formula & symmetry & theory & mean interband ε2 from 800 to 2500 nm \\
\hline
PdRh3Se8 & C2/m & r²SCAN+rVV10 & 31 \\